| crystal | method | grain boundary excess volume [Å] | specific resistance [fΩ m²] |
|---|---|---|---|
| oxygen-decorated Σ11(113) boundary in copper (interstitial site no. 1, supercell of 2 base cells) | r2SCAN | 0.426 | 0.693 |